{"compound": "wurtzite-structure ZnO", "system": "(0001) film at 0% biaxial strain, uniform polarization reversal through the layered hexagonal structure", "method": "DFT-LDA", "remark": "the same calculation in r2SCAN+rVV10 missed its lab check; real films switch at far lower fields", "intrinsic switching field from the maximum slope of the energy path, forward [MV/cm]": 30.8, "intrinsic coercive field from the maximum slope of the switching path, backward [MV/cm]": 30.7}
{"compound": "reaction [Cu(H₂O)₄]⁺ + C₃H₆NO₂⁻ ⇌ [Cu(C₃H₆NO₂)(H₂O)] + 3 H₂O in aqueous solution", "system": "ligand, in any protonation state: L-alaninate", "method": "ωB97M-V/C-PCM//B3LYP-D4 with no outer waters", "remark": "the same calculation in ωB97M-V/SMD missed its lab check", "decadic logarithm of the complexation constant at 25 °C": 13.1}
{"compound": "Sc-rich APB in CsCl-structure ScAl, boundary plane (2 1 0), APB vector 1/2[1 1̄ 1]", "method": "DFT (PBEsol)", "remark": "not checked against measurements", "APBE at the chemical potential of elemental Al [J/m^2]": 0.880}
{"compound": "a-Al₂O₃ with a surface OH coverage of 7.2 per nm²", "system": "reaction AlMe3 → AlMe2* + Me* (AlMe3 = trimethylaluminium) at a full inhibitor layer of bis(dimethylamino)dimethylsilane (bound by SiMe2(NMe2)2 + H* → SiC4H12N* + C2H7N; 1.8 per nm²), 1.11 nm² cell", "method": "HSE06-D3(BJ)//r2SCAN+rVV10", "remark": "not checked against measurements; from a constrained structure, not a true saddle; one patch of a glass that a learned potential made; the slab has a lower form; the true top may be higher", "transition-state energy referenced to the reactants at infinite separation [eV]": -0.29, "surface reaction barrier starting from the adsorbed state [eV]": 1.40, "change in transition-state energy on inhibition, inhibited minus uninhibited, most favourable site on each surface [eV]": 1.04}
{"compound": "otherwise hydrogen-terminated 4H-SiC(0001) surface with steps one bilayer high", "system": "reaction SiCl2(g) → SiCl2* (addition to dangling bonds; one Si atom bonds to the bare site) at a bare C atom at a step's edge, a neighbouring C bears H, 2.62 nm² cell", "method": "rev-vdW-DF2//r2SCAN+rVV10", "remark": "not checked against measurements", "binding energy before reaction (negative if bound) [eV]": -0.36, "reaction energy relative to the separated reactants [eV]": -1.53}
{"compound": "HfO₂(1̄11) (monoclinic, fluorinated surface, 18.3 F/nm²)", "system": "ligand transfer F* + B(CH3)3 → CH3* + BF(CH3)2, which hands CH3 to a top Hf atom (originally bonded to 5 F and 3 O), 1.31 nm² cell", "method": "HSE06-D3(BJ)//r2SCAN+rVV10", "remark": "not checked against measurements; the starting site has a lower form; the surface is metastable, as it has a lower form", "initial-state adsorption energy E_ads (negative values indicate binding) [eV]": -0.45, "net reaction energy including product desorption, relative to the separated reactants [eV]": 0.66, "reaction energy from the separated reactants to the adsorbed products, before desorption [eV]": 0.57, "energy of the desorbed gaseous product relative to its adsorbed state [eV]": 0.09}
{"compound": "interstitial H in amorphous In-Ga-Zn oxide (In:Ga:Zn = 3:1:2)", "system": "168-atom sample no. 3, Fermi level at the conduction band minimum, against ½H2", "method": "DD-PBE0", "remark": "a learned potential made the glass; the activation energy is too high, to judge by measurements; corrected for the glass's own relaxation", "E_f + Em (lowest formation energy, long-range migration barrier), q = +1 [eV]": 0.45}
{"compound": "amorphous Al₂O₃ film with Mo(110) top and bottom electrodes and 6.2 × 10¹⁴ cm⁻² of extra oxygen", "system": "O atom (bonded to 2 Al at 1.75 to 1.79 Å and 1 Mo at 2.15 Å; 2.2 Å into the amorphous Al2O3 from the electrode's outer plane) in a stack", "method": "r2SCAN ΔSCF", "remark": "atoms' shifts narrowly missed their lab check; one small model of the interface; the stack has a lower, rebuilt form; the shift's zero is unsure by a few tenths of an eV", "O 1s binding energy shift relative to the average in amorphous Al₂O₃ at 3 to 5.5 Å from the metal [eV]": -0.95}
{"compound": "dissociation of adsorbed PF₂O into adsorbed PFO and F on Ir(111)", "method": "harmonic transition-state theory on r2SCAN+rVV10//rev-vdW-DF2", "remark": "the same calculation in rev-vdW-DF2 missed its lab check on barriers", "200 °C forward rate constant, log10(k/s⁻¹)": -2.6, "300 °C forward rate constant, log10(k/s⁻¹)": 0.1, "400 °C forward rate constant, log10(k/s⁻¹)": 2.0, "common logarithm of the rate constant of the back reaction in s⁻¹ per site, at 300 °C and unit coverages": 5.9}
{"compound": "oxygen vacancy in amorphous In–Ga–Zn–O (In:Ga:Zn = 4:1:1)", "system": "174-atom sample no. 2, Fermi level at the conduction band minimum, against ½O2", "method": "HSE06 hybrid DFT", "remark": "a learned potential made the glass; not checked against measurements; corrected for the glass's own relaxation", "formation energy at the most stable site in charge state +2 [eV]": 1.77}
{"compound": "zinc- and tantalum-codoped wurtzite GaN, with 33.3% and 16.7% of cation sites occupied, respectively", "system": "stress-free, one quasi-random Ga24Zn16Ta8N48 cell, single domain", "method": "HSE06 hybrid DFT", "remark": "the same calculation in r2SCAN+rVV10 missed its lab check", "d33 [pm/V]": 7.1, "d31 [pm/V]": -2.6, "d15 [pm/V]": -2.0, "d33,f (clamped film, along c) [pm/V]": 4.94}
{"compound": "N adatom overlayer on Ni(111)", "system": "0.85 nm² cell", "method": "RPBE//rev-vdW-DF2", "remark": "not checked against measurements", "E_form per adsorbate (mean, 1.2 nm⁻², N₂(g) reference) [eV]": 0.20, "E_form per adsorbate (mean, 4.7 nm⁻², N₂(g) reference) [eV]": 0.23, "E_form per adsorbate (mean, 7.1 nm⁻², N₂(g) reference) [eV]": 0.36, "E_form per adsorbate (mean, 18.9 nm⁻², N₂(g) reference) [eV]": 1.83}